DFT results

Crystal; Case; Method; Remark; ¹¹⁵In NQCC (C_Q) [MHz]
amorphous InGaZnO4 generated with a cooling rate of 270 K/ps; "In atom (bonded to 6 O; 3.94 Å from the defect) at an O vacancy (charge +2; the missing O was bonded to 1 In, 1 Ga and 2 Zn; nearest metals In at 2.2 Å, Ga at 2.4 Å, Zn at 2.4 Å, Zn at 2.5 Å and In at 3.6 Å)"; LAK on r2SCAN geometries; "such values missed their lab check, which had only other elements; a learned potential made the glass"; 255